Q: What does HSE06 on r²SCAN geometries (VASP) give for Fe on Ga's site at the coherent twin boundary on (111) in GaAs [F-43m] (a rotation twin, charge 0, relative to its site in the bulk) (remark: not checked against measurements)?
A: The site energy (1.2 Å from the fault's middle towards the anion face, in hexagonal stacking) is -0.023 eV and the site energy (2.0 Å from the fault's middle towards the cation face, in cubic stacking) is -0.008 eV.

Q: What does PBEsol on rescaled r²SCAN geometries (VASP) give for substitutional Bi on the Si site at the (111) intrinsic stacking fault in cubic SiC [F-43m, no. 216] (+1 charge state, referenced to the corresponding bulk site on the energetically favored side of the polar fault) (remark: not checked against measurements; uncertain by about 0.01 eV from the potential step across the fault)?
A: The site energy (0.3 Å from the fault's middle towards the cation face, in hexagonal stacking) is 0.124 eV, the site energy (2.2 Å from the fault's middle towards the anion face, in hexagonal stacking) is 0.190 eV and the site energy (2.8 Å from the fault's middle towards the cation face, in cubic stacking) is 0.067 eV.

Task: estimate the RPBE on rescaled r²SCAN geometries (VASP) result for substitutional Hf on the Al site at the (111) intrinsic stacking fault in cubic Al [Fm-3m, no. 225] (with respect to the same site in the bulk) (remark: not checked against measurements; the reference site may not be converged).
Answer: site energy (1.2 Å from the fault's middle, in hexagonal stacking) -0.136 eV and site energy (3.5 Å from the fault's middle, in cubic stacking) -0.055 eV

Q: What does PBEsol on rescaled r²SCAN geometries (VASP) give for P on Ge's site at the intrinsic stacking fault on (111) in Ge [Fd-3m] (charge 0, with its carrier, as in a heavily doped crystal, relative to its site in the bulk) (remark: not checked against measurements)?
A: The site energy (0.4 Å from the fault's middle, in hexagonal stacking) is -0.031 eV and the site energy (2.9 Å from the fault's middle, in hexagonal stacking) is -0.016 eV.